Simulation summary

1. one Li atom on free-standing pristine graphene, at the transition state for passing through: r2SCAN+rVV10 (remark: the spin state depends on the k-mesh) atomic moment of lithium by Hirshfeld analysis 0.00 μ_B, total spin magnetic moment 0 μ_B